First-principles data

1. NiAgCu2 (R3m), (11-20) surface, 6.6 Å film: r2SCAN total magnetic moment per atom 0.16 μB/atom
2. PbCdSnS3 (#156): MS0 (remark: doubtful: it includes the strain energy of another functional's geometry) formation energy -0.43 eV atom⁻¹
3. wurtzite ZnS (P63mc), Cr substituting for Zn, 25% Cr: LDA (VWN)+U total magnetization of the cell 4 μB, maximum spin magnetic moment on a single atom 3.599 μB
4. Ga2NAs (#6), neutral As vacancy (V_As) (site 3 of 3), 24 atoms/cell: LDA DOS within ~0.4 eV of EF 0.153 states/eV per atom
5. TaWGe2Si2 (#123): LDA (remark: doubtful: it includes the strain energy of another functional's geometry) formation energy -0.30 eV atom⁻¹
6. RaAg2SnSe4(010) slab (#23), 11.3 Å thick: PBEsol ionization potential 5.06 eV
7. tetragonal antiperovskite Li2HOCl: rVV10 (remark: without LO-TO splitting) highest-frequency Γ mode without LO–TO splitting 3628 1/cm
8. Ta12SbAs17P6 (Cm): r2SCAN lattice parameter along the a axis 9.319 angstrom, lattice constant b 10.24 angstrom, lattice constant c 13.42 angstrom
9. BaYPt2P2(11-20) slab (#164), 10.3 Å thick: WC (remark: doubtful: it includes the strain energy of another functional's geometry) γ_surf 1.33 J/m²
10. Mg4NbRh5 (#123): HSE06 DOS within ~0.4 eV of EF 0.342 states/eV per atom
11. ordered In0.5Ga0.5Se0.5Te0.5 (#156), neutral In antisite on the Ga site (In_Ga) (site 3 of 3), 36-atom host supercell, chemical potentials taken from the elemental phases: PET-MAD-S 1.6+D3(BJ) (machine-learned potential) defect formation enthalpy ΔHf -0.25 eV
12. Fe(001) slab (#225), 3.4 Å thick: PBEsol (remark: doubtful) maximum spin magnetic moment on a single atom 2.627 μB
13. CsRbPtC2 (P3m1), (11-20) surface, 5.5 Å film: PBEsol ionization potential 1.33 eV
14. LaV2Si2C (#123), substitutional Ge on the Si site (Ge_Si), on 1 of 8 sublattice sites: PET-OMAD-S (machine-learned potential) ΔE_sub 0.07 eV
15. CdHg6SeTe2S4 (#8): Stillinger-Weber (force field) speed of sound (shear waves, polycrystal) 1.648 km s⁻¹, ΘD (elastic) 181.9 K
16. GdRuO4 (P21/c), (001) surface, 10.8 Å film: PBEsol (remark: not the ground state; doubtful) work function φ 4.49 eV
17. ordered Cs0.25Rb0.25K0.5Cl (#10), neutral Cs vacancy (V_Cs), 32 atoms/cell: DD-RSH-CAM (remark: doubtful: the k-mesh, or the interpolation on it, may be too coarse) computed largest Eg near the Fermi energy 6.978 eV, computed gap between the highest occupied and lowest unoccupied levels 1.036 eV
18. PdCu2Se4 (#74), neutral Cu antisite on the Se site (Cu_Se) (next to 2 Cu and 2 Pd), 28 atoms/cell: rev-vdW-DF2 DOS within ~0.4 eV of EF 0.608 states/eV per atom
19. CuGaGe (#216): HSE06 computed bandgap 0.00 eV
20. layered LiMoO2(10-10) slab (#166), 6.4 Å thick: vdW-DF DOS within ~0.2 eV of EF 0.391 states/eV per atom
21. LaLu2AlO6(010) slab (#31), 11.1 Å thick: PBEsol ionization potential 4.75 eV
22. Mo3Al8 (C2/m), Au substituting for Mo (11-fold site), 1 in 9: PBEsol ΔE_sub 0.80 eV
23. InSbS (#12), two-dimensional structure, 1-layer-thick film: r2SCAN+D3(BJ) ionization potential 5.56 eV
24. In2Ga3Al3P8 (Pm), Ge substituting for In (site 1 of 2), 1 in 4: r2SCAN ΔE_sub 1.45 eV